Simulation summary

Ti4C2SSe (P-6m2), F substituting for S, 1 in 4
functional: HSE06
substitution energy: -0.42 eV